Calculated properties

| Compound | System | Theory | Remark | C_Q(⁶⁷Zn) [MHz] |
|---|---|---|---|---|
| non-crystalline In-Zn oxide of metal composition In:Zn = 1:3 | Zn atom (bonded to 5 O at 1.97 to 2.19 Å), quenched sample no. 4, free of defects | r2SCAN with semicore states | such values missed their lab check; a learned potential made the glass | 22.1 |
| amorphous InGaZnO4 | Zn atom (bonded to 4 O; 3.87 Å from the defect) at an O vacancy holding two H (charge 0; as two H on metals; the missing O was bonded to 3 In and 1 Zn; nearest metals In at 1.8 Å, Zn at 2.0 Å, In at 2.2 Å, In at 2.6 Å and Ga at 3.5 Å) | HSE06 on r2SCAN geometries | such values missed their lab check; a learned potential made the glass; includes a lasting rearrangement of the glass | 27.0 |